Relaxed structures from a DFT study of Ge on Cd's site in CdTe (F-43m)

They can include metastable forms and reference structures, such as a clean host or a free molecule. Learned potentials proposed many of the starting structures, and made any amorphous part.

A periodic cell (Cd127GeTe128, charge +2), relaxed in HSE06:
256
Lattice="-13.1276 13.1276 13.1276 13.1276 -13.1276 13.1276 13.1276 13.1276 -13.1276" pbc="T T T"
Cd 13.035 9.823 -9.822
Cd 9.822 13.036 -9.822
Te 8.2 8.201 -8.2
Te 14.766 8.244 -8.243
Te 11.49 11.491 -8.17
Te 8.243 14.767 -8.243
Cd 6.555 6.556 -6.555
Cd 13.127 6.58 -6.579
Cd 6.579 13.128 -6.579
Cd 9.824 9.825 -6.533
Te 8.196 4.918 -4.917
Te 14.769 4.939 -4.938
Te 4.917 8.197 -4.917
Te 11.49 8.202 -4.919
Te 8.2 11.491 -4.919
Te 4.938 14.77 -4.938
Cd 6.572 3.274 -3.274
Cd 13.13 3.294 -3.293
Cd 19.661 3.304 -3.303
Cd 3.274 6.573 -3.274
Cd 9.842 6.559 -3.278
Cd 16.405 6.57 -3.285
Cd 6.558 9.843 -3.277
Cd 13.122 9.84 -3.264
Cd 3.293 13.13 -3.292
Cd 9.839 13.123 -3.264
Cd 6.569 16.406 -3.284
Cd 3.303 19.662 -3.303
Te 8.224 1.646 -1.645
Te 14.761 1.646 -1.646
Te 21.297 1.638 -1.637
Te 4.884 4.885 -1.639
Te 11.491 4.926 -1.644
Te 18.046 4.927 -1.637
Te 1.645 8.224 -1.645
Te 8.189 8.19 -1.642
Te 14.772 8.203 -1.636
Te 4.925 11.491 -1.644
Te 11.481 11.482 -1.633
Te 1.646 14.762 -1.645
Te 8.202 14.772 -1.636
Te 4.926 18.047 -1.637
Te 1.637 21.299 -1.637
Te 1.526 1.526 -1.526
Ge 0 0.001 0
Cd 6.623 0.001 0
Cd 13.127 0 0
Cd 19.631 0 0
Cd 9.863 3.288 0.005
Cd 16.392 3.288 -0.005
Cd 6.548 6.549 0
Cd 0 6.623 0
Cd 13.127 6.564 0.001
Cd 9.834 9.835 -0.001
Cd 3.287 9.863 0.006
Cd 0 13.128 0
Cd 6.563 13.128 0.001
Cd 3.287 16.393 -0.005
Cd -0.001 19.632 0
Cd 3.305 3.306 0.092
Te 1.525 -1.525 1.526
Te -1.526 1.526 1.526
Te 8.223 -1.645 1.645
Te 14.761 -1.646 1.646
Te 21.298 -1.637 1.637
Te 4.957 1.638 1.637
Te 11.494 1.646 1.646
Te 18.031 1.645 1.646
Te 8.208 4.927 1.638
Te 14.764 4.926 1.645
Te 1.637 4.957 1.637
Te -1.645 8.224 1.645
Te 4.926 8.208 1.638
Te 11.483 8.203 1.637
Te 1.645 11.494 1.646
Te 8.202 11.483 1.638
Te -1.646 14.762 1.646
Te 4.924 14.765 1.645
Te 1.644 18.032 1.645
Te -1.638 21.299 1.637
Cd 6.572 -3.273 3.274
Cd 13.129 -3.293 3.294
Cd 19.661 -3.303 3.304
Cd 9.863 0.006 3.288
Cd 16.392 -0.005 3.288
Cd 3.304 0.092 3.305
Cd 0.092 3.305 3.306
Cd 6.593 3.303 3.303
Cd 13.125 3.293 3.294
Cd 19.682 3.274 3.274
Cd -3.274 6.572 3.274
Cd 3.303 6.594 3.304
Cd 9.849 6.57 3.285
Cd 16.412 6.558 3.279
Cd 6.569 9.85 3.286
Cd 13.132 9.84 3.265
Cd 0.005 9.863 3.288
Cd -3.293 13.13 3.294
Cd 3.292 13.126 3.294
Cd 9.839 13.133 3.265
Cd -0.006 16.393 3.288
Cd 6.557 16.413 3.279
Cd -3.304 19.662 3.303
Cd 3.273 19.684 3.274
Te 8.196 -4.916 4.917
Te 14.77 -4.938 4.939
Te 4.884 -1.638 4.885
Te 11.49 -1.644 4.926
Te 18.047 -1.637 4.927
Te 8.208 1.638 4.927
Te 14.764 1.645 4.926
Te -1.639 4.885 4.885
Te 4.927 4.927 4.928
Te 11.485 4.938 4.939
Te 18.058 4.917 4.918
Te -4.917 8.197 4.918
Te 1.637 8.208 4.927
Te 8.21 8.211 4.931
Te 14.765 8.201 4.92
Te -1.645 11.491 4.926
Te 4.937 11.485 4.939
Te 11.482 11.483 4.905
Te -4.938 14.77 4.939
Te 1.644 14.765 4.926
Te 8.2 14.765 4.92
Te -1.638 18.048 4.927
Te 4.916 18.059 4.917
Te 1.637 1.638 4.958
Cd 6.548 0 6.549
Cd -0.001 6.548 6.549
Cd 6.555 -6.555 6.556
Cd 13.127 -6.579 6.58
Cd 3.273 -3.273 6.573
Cd 9.842 -3.278 6.559
Cd 16.405 -3.284 6.57
Cd -0.001 0 6.624
Cd 13.127 0 6.564
Cd -3.274 3.274 6.573
Cd 3.303 3.303 6.594
Cd 9.849 3.285 6.57
Cd 16.412 3.278 6.559
Cd -6.556 6.556 6.556
Cd 6.571 6.572 6.572
Cd 13.127 6.579 6.58
Cd -3.278 9.843 6.558
Cd 3.284 9.85 6.57
Cd 9.853 9.854 6.556
Cd -6.579 13.128 6.579
Cd 0 13.128 6.564
Cd 6.578 13.128 6.58
Cd -3.285 16.406 6.57
Cd 3.277 16.413 6.558
Te 8.2 -8.2 8.201
Te 14.766 -8.242 8.243
Te 4.917 -4.916 8.197
Te 11.49 -4.919 8.201
Te 1.645 -1.645 8.224
Te 8.189 -1.642 8.19
Te 14.771 -1.637 8.203
Te -1.646 1.645 8.225
Te 4.926 1.638 8.209
Te 11.483 1.637 8.203
Te -4.918 4.917 8.197
Te 1.637 4.927 8.209
Te 8.21 4.931 8.211
Te 14.764 4.92 8.202
Te -8.201 8.201 8.201
Te -1.643 8.189 8.19
Te 4.93 8.211 8.211
Te 11.488 8.243 8.243
Te -4.919 11.491 8.201
Te 1.636 11.484 8.203
Te 8.242 11.489 8.243
Te -8.243 14.767 8.243
Te -1.637 14.773 8.203
Te 4.919 14.766 8.201
Cd 13.035 -9.822 9.822
Cd 9.824 -6.534 9.825
Cd 6.558 -3.278 9.843
Cd 13.122 -3.264 9.84
Cd 9.834 -0.002 9.835
Cd 13.132 3.265 9.84
Cd -3.278 6.558 9.843
Cd -6.534 9.825 9.825
Cd -0.003 9.835 9.835
Cd 13.219 9.822 9.822
Cd -9.822 13.036 9.822
Cd -3.265 13.123 9.84
Cd 3.264 13.133 9.84
Cd 9.822 13.22 9.823
Cd 3.287 0.006 9.864
Cd 0.005 3.288 9.864
Cd 6.569 3.285 9.85
Cd 3.284 6.57 9.85
Cd 9.853 6.555 9.854
Cd 6.554 9.854 9.854
Te 11.49 -8.171 11.49
Te 8.201 -4.919 11.491
Te 4.925 -1.644 11.491
Te 11.481 -1.633 11.482
Te 1.646 1.646 11.495
Te 8.202 1.637 11.484
Te -1.645 4.925 11.492
Te 4.938 4.938 11.486
Te 11.482 4.904 11.483
Te -4.92 8.201 11.491
Te 1.636 8.203 11.484
Te 8.242 8.243 11.489
Te -8.171 11.491 11.49
Te -1.634 11.482 11.482
Te 4.903 11.483 11.483
Te 11.601 11.602 11.601
Cd 9.821 -9.822 13.036
Cd -9.822 9.823 13.036
Cd 6.579 -6.579 13.128
Cd 3.293 -3.293 13.131
Cd 9.84 -3.265 13.123
Cd 0 0 13.128
Cd 6.564 0 13.128
Cd -3.294 3.293 13.131
Cd 3.293 3.293 13.126
Cd 9.84 3.265 13.133
Cd -6.58 6.58 13.128
Cd 0 6.564 13.128
Cd 6.579 6.58 13.128
Cd -3.265 9.84 13.123
Cd 3.264 9.84 13.133
Cd 9.822 9.823 13.219
Te 8.242 -8.243 14.767
Te 4.938 -4.938 14.771
Te 1.646 -1.646 14.762
Te 8.202 -1.637 14.772
Te -1.647 1.646 14.762
Te 4.925 1.644 14.765
Te -4.939 4.939 14.771
Te 1.644 4.925 14.765
Te 8.201 4.92 14.765
Te -8.243 8.244 14.767
Te -1.637 8.203 14.772
Te 4.919 8.201 14.765
Cd 6.569 -3.285 16.406
Cd 3.287 -0.005 16.393
Cd -0.006 3.288 16.393
Cd 6.558 3.278 16.413
Cd -3.285 6.57 16.406
Cd 3.278 6.558 16.413
Te 4.927 -1.637 18.048
Te 1.645 1.645 18.032
Te -1.638 4.927 18.047
Te 4.917 4.918 18.059
Cd -0.001 0 19.632
Cd 3.303 -3.303 19.662
Cd -3.304 3.303 19.662
Cd 3.274 3.274 19.683
Te 1.637 -1.637 21.299
Te -1.638 1.638 21.299

A periodic cell (Cd127GeTe128, charge +1, net moment 1 μB), relaxed in HSE06:
256
Lattice="-13.1276 13.1276 13.1276 13.1276 -13.1276 13.1276 13.1276 13.1276 -13.1276" pbc="T T T"
Te 8.204 8.22 -8.189
Te 11.483 11.489 -8.22
Cd 9.887 9.831 -6.578
Cd 13.141 13.085 -6.578
Cd 9.802 16.425 -6.579
Te 14.769 4.921 -4.921
Te 4.937 8.22 -4.924
Te 11.484 8.19 -4.921
Te 8.24 11.523 -4.886
Te 11.45 14.733 -4.887
Cd 19.686 3.286 -3.281
Cd 9.845 6.534 -3.282
Cd 3.287 6.569 -3.282
Cd 16.403 6.569 -3.282
Cd 13.141 9.831 -3.324
Ge 9.845 13.127 -3.282
Cd 6.548 16.424 -3.325
Cd 3.287 19.685 -3.282
Cd 6.548 9.83 -3.239
Te 11.45 11.521 -1.676
Te 8.24 14.732 -1.677
Te 1.641 1.642 -1.643
Te 8.202 1.637 -1.639
Te 14.769 1.639 -1.639
Te 21.329 1.643 -1.644
Te 4.921 4.921 -1.643
Te 11.488 4.914 -1.639
Te 18.043 4.929 -1.64
Te 8.206 8.189 -1.643
Te 14.753 8.22 -1.64
Te 4.907 11.488 -1.643
Te 4.937 18.035 -1.64
Te 1.646 21.326 -1.64
Cd 6.558 0.001 0.005
Cd 13.132 -0.001 0.005
Cd 3.279 3.28 0.001
Cd 9.843 3.273 0.003
Cd 16.407 3.282 -0.002
Cd 6.553 6.55 0.01
Cd -0.003 6.561 0.001
Cd 13.124 6.557 -0.003
Cd 3.267 9.836 0.01
Cd 9.802 9.83 0.015
Cd 6.548 13.084 0.015
Cd 3.275 16.406 -0.003
Cd 0 19.689 -0.002
Te 1.641 -1.639 1.64
Te 8.202 -1.639 1.642
Te 14.774 -1.642 1.647
Te 4.916 1.642 1.647
Te 11.488 1.639 1.642
Te 18.048 1.639 1.64
Te 1.638 4.921 1.644
Te 8.206 4.921 1.642
Te 14.766 4.925 1.639
Te -1.641 8.198 1.647
Te 4.921 8.203 1.642
Te 11.487 8.219 1.626
Te 1.639 11.488 1.642
Te 14.753 11.486 1.626
Te -1.644 14.77 1.642
Te 4.937 14.769 1.626
Te 1.643 18.048 1.639
Te 8.203 18.035 1.626
Te 8.206 11.488 1.656
Te 11.483 14.766 1.656
Cd 13.128 -3.281 3.284
Cd 3.275 0 3.287
Cd 9.845 0 3.282
Cd 16.414 -0.001 3.288
Cd 22.973 0 3.253
Cd -0.004 3.278 3.276
Cd 6.562 3.28 3.284
Cd 13.125 3.282 3.28
Cd 19.681 3.291 3.268
Cd -3.283 6.558 3.287
Cd 3.278 6.56 3.285
Cd 9.845 6.569 3.276
Cd 16.405 6.567 3.279
Cd -0.003 9.845 3.284
Cd 6.553 9.835 3.296
Cd 13.124 9.848 3.288
Cd -3.283 13.127 3.282
Cd 3.287 13.127 3.276
Cd 9.845 13.127 3.311
Cd 0 16.407 3.28
Cd 6.566 16.406 3.288
Cd -3.283 19.697 3.288
Cd 3.284 19.688 3.279
Cd 0.009 22.964 3.268
Te 14.771 -4.921 4.925
Te 4.923 -1.639 4.922
Te 11.484 -1.643 4.922
Te 18.065 -1.642 4.938
Te 1.625 1.641 4.938
Te 8.206 1.642 4.922
Te 14.767 1.639 4.922
Te 21.334 1.638 4.908
Te -1.641 4.908 4.938
Te 4.919 4.921 4.925
Te 11.487 4.929 4.917
Te 18.048 4.924 4.922
Te -4.922 8.206 4.922
Te 1.638 8.202 4.925
Te 8.206 8.203 4.924
Te 14.766 8.206 4.92
Te -1.64 11.488 4.922
Te 4.921 11.488 4.924
Te 11.488 11.484 4.932
Te 1.646 14.769 4.916
Te 8.202 14.77 4.932
Te -1.644 18.049 4.922
Te 4.924 18.048 4.92
Te 1.641 21.331 4.921
Cd 19.676 0.042 6.549
Cd 13.128 -6.562 6.565
Cd 3.295 -3.292 6.554
Cd 9.844 -3.287 6.559
Cd 16.403 -3.279 6.567
Cd 6.571 -0.003 6.561
Cd 13.118 0.002 6.561
Cd 3.287 3.279 6.567
Cd 9.846 3.286 6.559
Cd 16.395 3.291 6.554
Cd -0.004 6.569 6.567
Cd 6.562 6.561 6.565
Cd 13.125 6.565 6.563
Cd 3.279 9.844 6.565
Cd 9.843 9.843 6.572
Cd -3.285 9.854 6.561
Cd 0.004 13.128 6.559
Cd 6.56 13.125 6.572
Cd -3.28 16.401 6.561
Cd 3.283 16.407 6.563
Cd -6.562 19.685 6.567
Cd 0.009 19.677 6.554
Te 8.202 -8.204 8.207
Te 14.774 -8.199 8.204
Te 4.923 -4.924 8.207
Te 11.484 -4.924 8.203
Te 1.655 -1.639 8.207
Te 8.207 -1.643 8.203
Te 14.759 -1.643 8.203
Te 4.931 1.643 8.203
Te 11.483 1.643 8.203
Te 18.034 1.638 8.207
Te -4.921 4.938 8.207
Te 1.625 4.907 8.204
Te 8.206 4.924 8.203
Te 14.767 4.924 8.207
Te -8.207 8.206 8.207
Te -1.64 8.213 8.203
Te 4.916 8.198 8.204
Te 11.487 8.203 8.207
Te -4.926 11.49 8.203
Te 1.641 11.488 8.203
Te 8.202 11.484 8.208
Te -1.64 14.765 8.203
Te 4.921 14.77 8.207
Te -4.926 18.041 8.203
Cd 13.132 -9.841 9.845
Cd 9.845 -6.564 9.846
Cd 6.571 -3.285 9.843
Cd 13.118 -3.285 9.848
Cd 3.31 0 9.846
Cd 9.845 0 9.846
Cd 16.38 -0.001 9.846
Cd 6.571 3.284 9.848
Cd 13.118 3.284 9.843
Cd -3.283 6.592 9.846
Cd 3.276 6.558 9.845
Cd 9.845 6.563 9.846
Cd 6.558 9.841 9.845
Cd 13.132 9.841 9.847
Cd -6.567 9.854 9.843
Cd 0.002 9.854 9.848
Cd -9.847 13.127 9.846
Cd -3.283 13.127 9.846
Cd 3.281 13.127 9.846
Cd 9.845 13.127 9.846
Cd -6.567 16.401 9.848
Cd 0.002 16.401 9.843
Cd 0.014 3.296 9.888
Te 11.487 -8.204 11.485
Te 8.206 -4.924 11.488
Te 14.766 -4.924 11.485
Te 4.931 -1.643 11.489
Te 11.483 -1.643 11.489
Te 1.655 1.638 11.484
Te 8.207 1.643 11.489
Te 14.759 1.642 11.489
Te -1.644 4.937 11.484
Te 4.923 4.924 11.485
Te 11.484 4.924 11.488
Te -4.926 8.213 11.489
Te 1.641 8.206 11.485
Te 8.202 8.203 11.485
Te -8.207 11.488 11.488
Te -1.64 11.49 11.489
Te 4.921 11.485 11.485
Te 11.488 11.484 11.483
Cd 9.842 -9.843 13.119
Cd 6.562 -6.562 13.126
Cd 3.287 -3.279 13.125
Cd 9.846 -3.287 13.132
Cd 0.014 0.042 13.142
Cd 6.571 0.002 13.13
Cd 13.118 -0.003 13.13
Cd -3.241 3.296 13.142
Cd 3.295 3.291 13.137
Cd 9.844 3.286 13.132
Cd -6.562 6.569 13.125
Cd 0.009 6.577 13.137
Cd 6.565 6.566 13.128
Cd -9.844 9.845 13.126
Cd 3.283 9.847 13.128
Cd 9.847 9.843 13.119
Cd -3.28 9.854 13.13
Cd 6.56 13.13 13.119
Te 11.488 -11.485 14.76
Te 8.206 -8.204 14.767
Te 4.919 -4.921 14.767
Te 8.206 -1.643 14.77
Te 4.923 1.639 14.77
Te 1.641 4.924 14.77
Te 8.203 4.929 14.775
Te -8.204 8.202 14.767
Te -1.644 8.206 14.77
Te 4.924 8.206 14.771
Te 11.484 8.203 14.767
Te 8.202 11.484 14.76
Cd 6.562 -3.281 16.407
Cd 3.276 -0.001 16.404
Cd 0.009 3.291 16.423
Cd 6.565 3.282 16.412
Cd -3.283 6.558 16.404
Cd 3.284 6.567 16.413
Cd -6.563 9.845 16.407
Cd 6.566 9.848 16.404
Te 4.916 -1.642 18.044
Te 8.202 1.639 18.049
Te -4.925 8.198 18.044
Te 1.641 1.639 18.052
Te -1.644 4.924 18.052
Te 4.924 4.925 18.052
Cd 6.553 -6.55 19.682
Cd 3.279 -3.281 19.691
Cd 0.002 0.002 19.7
Cd 6.558 -0.001 19.687
Cd -3.28 3.284 19.7
Cd 3.283 3.283 19.693
Cd -6.563 6.561 19.69
Te 1.641 -1.643 21.334
Te -1.64 1.643 21.336
Te 4.921 1.639 21.331
Cd 0.002 -0.003 26.247

A periodic cell (Cd127GeTe128), relaxed in HSE06:
256
Lattice="-13.1276 13.1276 13.1276 13.1276 -13.1276 13.1276 13.1276 13.1276 -13.1276" pbc="T T T"
Cd 13.128 9.828 -9.828
Cd 9.827 13.129 -9.828
Te 8.206 8.206 -8.206
Te 14.773 8.192 -8.192
Te 11.486 11.487 -8.205
Te 8.191 14.773 -8.192
Cd 6.565 6.565 -6.565
Cd 13.127 6.556 -6.556
Cd 9.846 9.846 -6.564
Cd 6.555 13.127 -6.555
Te 8.208 4.925 -4.925
Te 14.769 4.917 -4.918
Te 4.925 8.208 -4.925
Te 11.487 8.205 -4.923
Te 8.204 11.487 -4.923
Te 4.917 14.77 -4.917
Cd 6.567 3.284 -3.284
Cd 13.127 3.278 -3.279
Cd 19.691 3.281 -3.282
Cd 3.284 6.567 -3.284
Cd 9.847 6.565 -3.282
Cd 16.409 6.563 -3.281
Cd 6.564 9.847 -3.282
Cd 13.128 9.846 -3.283
Cd 3.278 13.127 -3.278
Cd 9.845 13.128 -3.282
Cd 6.562 16.41 -3.28
Cd 3.281 19.692 -3.281
Te 1.676 1.676 -1.678
Te 8.204 1.641 -1.642
Te 14.77 1.639 -1.64
Te 21.332 1.64 -1.641
Te 4.935 4.935 -1.646
Te 11.486 4.923 -1.641
Te 18.05 4.923 -1.641
Te 1.641 8.204 -1.642
Te 8.21 8.21 -1.642
Te 14.768 8.205 -1.641
Te 4.922 11.486 -1.64
Te 11.488 11.488 -1.642
Te 1.639 14.77 -1.639
Te 8.204 14.768 -1.641
Te 4.922 18.051 -1.64
Te 1.64 21.333 -1.64
Ge -0.001 0 0
Cd 6.565 0 0
Cd 13.128 0 0
Cd 19.689 0 0
Cd 3.298 3.298 -0.001
Cd 9.845 3.282 -0.001
Cd 16.41 3.282 0
Cd -0.001 6.565 0
Cd 6.571 6.571 0
Cd 13.127 6.564 0
Cd 3.282 9.845 0
Cd 9.849 9.849 0.001
Cd 0 13.128 0
Cd 6.563 13.127 0
Cd 3.282 16.41 0
Cd 0 19.69 0
Te 8.204 -1.641 1.641
Te 14.77 -1.64 1.639
Te 21.332 -1.64 1.64
Te 4.922 1.64 1.64
Te 11.486 1.64 1.639
Te 18.05 1.641 1.641
Te 1.639 4.922 1.64
Te 8.204 4.922 1.64
Te 14.769 4.923 1.64
Te -1.642 8.204 1.641
Te 4.922 8.204 1.64
Te 11.487 8.205 1.641
Te 1.639 11.485 1.639
Te 8.204 11.487 1.641
Te -1.64 14.77 1.639
Te 4.922 14.769 1.64
Te 1.641 18.051 1.641
Te -1.641 21.333 1.64
Te 1.675 -1.678 1.676
Te -1.679 1.677 1.676
Cd 6.567 -3.284 3.284
Cd 13.127 -3.278 3.278
Cd 19.691 -3.282 3.281
Cd 3.298 -0.001 3.298
Cd 9.845 0 3.282
Cd 16.41 0 3.282
Cd -0.002 3.298 3.299
Cd 6.563 3.281 3.281
Cd 13.129 3.278 3.278
Cd 19.687 3.284 3.284
Cd -3.285 6.568 3.284
Cd 3.281 6.563 3.281
Cd 9.845 6.562 3.28
Cd 16.408 6.565 3.282
Cd -0.001 9.845 3.282
Cd 6.562 9.845 3.28
Cd 13.127 9.845 3.282
Cd -3.279 13.127 3.278
Cd 3.278 13.128 3.278
Cd 9.845 13.127 3.282
Cd 0 16.41 3.282
Cd 6.565 16.408 3.281
Cd -3.282 19.691 3.281
Cd 3.284 19.688 3.284
Te 8.208 -4.925 4.925
Te 14.769 -4.918 4.917
Te 4.935 -1.645 4.935
Te 11.486 -1.64 4.923
Te 18.05 -1.641 4.923
Te 1.64 1.64 4.922
Te 8.204 1.64 4.922
Te 14.769 1.641 4.923
Te -1.647 4.935 4.935
Te 4.921 4.921 4.921
Te 11.486 4.917 4.917
Te 18.047 4.925 4.925
Te -4.926 8.208 4.925
Te 1.64 8.204 4.922
Te 8.202 8.202 4.919
Te 14.768 8.205 4.923
Te -1.641 11.486 4.923
Te 4.917 11.485 4.917
Te 11.486 11.486 4.923
Te -4.917 14.77 4.917
Te 1.64 14.769 4.922
Te 8.205 14.768 4.923
Te 4.925 18.047 4.925
Te -1.641 18.051 4.922
Cd 6.565 -6.565 6.565
Cd 13.127 -6.556 6.556
Cd 3.284 -3.284 6.567
Cd 9.847 -3.282 6.565
Cd 16.409 -3.281 6.563
Cd -0.001 0 6.565
Cd 6.571 0 6.571
Cd 13.127 0 6.564
Cd -3.285 3.284 6.568
Cd 3.281 3.281 6.563
Cd 9.846 3.28 6.562
Cd 16.408 3.282 6.565
Cd -6.566 6.565 6.565
Cd 0 6.571 6.571
Cd 6.562 6.562 6.562
Cd 13.127 6.556 6.556
Cd -3.282 9.847 6.565
Cd 3.28 9.845 6.562
Cd 9.843 9.843 6.56
Cd -6.556 13.128 6.556
Cd 0 13.127 6.563
Cd 6.556 13.127 6.556
Cd -3.281 16.409 6.563
Cd 3.282 16.408 6.564
Te 8.206 -8.206 8.206
Te 14.773 -8.192 8.192
Te 4.925 -4.925 8.208
Te 11.487 -4.923 8.205
Te 1.641 -1.641 8.204
Te 8.21 -1.642 8.21
Te 14.768 -1.641 8.205
Te -1.642 1.641 8.204
Te 4.922 1.64 8.204
Te 11.487 1.641 8.205
Te -4.926 4.925 8.208
Te 1.64 4.922 8.204
Te 8.202 4.919 8.202
Te 14.768 4.923 8.205
Te -8.206 8.206 8.206
Te -1.642 8.21 8.21
Te 4.919 8.202 8.202
Te 11.481 8.192 8.192
Te -4.923 11.487 8.205
Te 1.641 11.487 8.204
Te 8.192 11.482 8.192
Te -8.192 14.773 8.192
Te -1.641 14.768 8.205
Te 4.923 14.768 8.205
Cd 13.128 -9.828 9.828
Cd 9.846 -6.564 9.846
Cd 6.565 -3.282 9.847
Cd 13.127 -3.283 9.845
Cd 3.282 0 9.845
Cd 9.849 0.001 9.849
Cd -0.001 3.282 9.845
Cd 6.562 3.28 9.845
Cd 13.127 3.282 9.845
Cd -3.282 6.565 9.847
Cd 3.28 6.562 9.845
Cd 9.843 6.56 9.843
Cd -6.564 9.847 9.846
Cd 0.001 9.849 9.849
Cd 6.56 9.843 9.843
Cd 13.127 9.828 9.828
Cd -9.828 13.128 9.828
Cd -3.282 13.128 9.845
Cd 3.282 13.127 9.845
Cd 9.828 13.127 9.828
Te 11.487 -8.206 11.487
Te 8.205 -4.923 11.487
Te 4.923 -1.64 11.486
Te 11.488 -1.642 11.488
Te 1.639 1.64 11.485
Te 8.205 1.641 11.487
Te -1.641 4.923 11.486
Te 4.917 4.917 11.485
Te 11.486 4.923 11.486
Te -4.923 8.205 11.487
Te 1.641 8.205 11.487
Te 8.192 8.192 11.482
Te -8.205 11.487 11.487
Te -1.642 11.488 11.488
Te 4.923 11.486 11.486
Te 11.452 11.451 11.451
Cd 9.826 -9.828 13.128
Cd 6.555 -6.555 13.127
Cd 3.278 -3.278 13.126
Cd 9.845 -3.282 13.128
Cd 0 0 13.127
Cd 6.564 0 13.127
Cd -3.279 3.279 13.126
Cd 3.278 3.278 13.128
Cd 9.845 3.283 13.127
Cd -6.556 6.556 13.127
Cd 0 6.564 13.127
Cd 6.556 6.556 13.127
Cd -9.828 9.828 13.128
Cd -3.282 9.846 13.128
Cd 3.282 9.845 13.127
Cd 9.828 9.829 13.127
Te 8.191 -8.192 14.774
Te 4.917 -4.917 14.769
Te 1.639 -1.639 14.77
Te 8.205 -1.641 14.768
Te -1.64 1.639 14.77
Te 4.923 1.64 14.769
Te -4.918 4.918 14.769
Te 1.64 4.923 14.769
Te 8.205 4.923 14.768
Te -8.192 8.192 14.774
Te -1.641 8.205 14.768
Te 4.923 8.205 14.768
Cd 6.563 -3.28 16.409
Cd 3.282 0 16.41
Cd 0 3.282 16.41
Cd 6.565 3.282 16.408
Cd -3.281 6.563 16.409
Cd 3.282 6.565 16.408
Te 4.925 4.925 18.047
Te 4.922 -1.64 18.051
Te 1.641 1.641 18.051
Te -1.641 4.922 18.051
Cd 3.281 -3.281 19.691
Cd -0.001 0 19.689
Cd -3.282 3.281 19.691
Cd 3.284 3.284 19.688
Te 1.64 -1.64 21.332
Te -1.641 1.64 21.332
